{"formula": "LuPuO4", "sg": "P4/mmm, tetragonal", "xc": "r²SCAN+U", "shortest Pu–O bond length [Å]": 2.26, "shortest Lu–O bond length [Å]": 2.30}
{"formula": "Na3MnTi2Se6", "sg": "P-1, triclinic", "xc": "r2SCAN", "shortest Ti–Se bond length [Å]": 2.55, "shortest Mn–Se bond length [Å]": 2.66, "shortest Na–Se bond length [Å]": 2.92}
{"formula": "V6Fe5Ru", "sg": "Immm, orthorhombic", "xc": "r2SCAN", "shortest V–Fe bond length [Å]": 2.52, "shortest V–Ru bond length [Å]": 2.55}
{"formula": "LiBaGaF6", "sg": "P312, trigonal", "xc": "r2SCAN", "shortest Ga–F bond length [Å]": 1.90, "shortest Li–F bond length [Å]": 2.02, "shortest Ba–F bond length [Å]": 2.61}
{"formula": "K3NaAg2H6", "sg": "P-3m1", "xc": "r2SCAN", "shortest Ag–H bond length [Å]": 1.76, "shortest Na–H bond length [Å]": 2.38, "shortest K–H bond length [Å]": 2.64}
{"formula": "Sr2Rh9B6", "sg": "P6/mmm", "xc": "r2SCAN", "shortest Rh–B bond length [Å]": 2.14, "shortest Sr–Rh bond length [Å]": 3.03}
{"formula": "La2Ag6Al3", "sg": "P-62m", "xc": "r2SCAN", "shortest Ag–Al bond length [Å]": 2.61, "shortest La–Ag bond length [Å]": 3.25}
{"formula": "Sr2Pd4Ge3As", "sg": "P-4m2", "xc": "r2SCAN", "shortest Pd–Ge bond length [Å]": 2.53, "shortest Pd–As bond length [Å]": 2.57, "shortest Sr–Ge bond length [Å]": 3.31}